Q: What does HSE06+D3(BJ) give for Al₃GaGe₄Se₄ (#6) (remark: doubtful: it includes the strain energy of another functional's geometry)?
A: The formation energy referenced to the R-3m phases of GaGeSe and AlGeSe is -1.715 meV per atom.